First-principles data

crystal	space group	case	functional	remark	result
CsYbCoS<sub>3</sub>	Cmcm	V<sub>S</sub><sup>0</sup> center (next to 2 Co), 36-atom host supercell, chemical potentials taken from the elemental phases	r2SCAN	doubtful: it includes the strain energy of another functional's geometry	defect formation enthalpy ΔH<sub>f</sub> 1.44 eV
Mg<sub>3</sub>Y<sub>4</sub>Ir	P4/mmm	Lu<sub>Y</sub> center (14-fold site), substitution level 1/16	r2SCAN	-	substitutional energy 0.11 eV
CrRu<sub>5</sub>Al<sub>4</sub>	P4/mmm	-	SevenNet-l3i5 (machine-learned potential)	-	wavenumber of the lowest-lying optical phonon at the Brillouin zone centre (negative if imaginary) 59.77 cm⁻¹
Mg2C3	P21/c	Cl substituting for C (2-fold site), 1 in 18	r2SCAN	-	substitutional energy 5.03 eV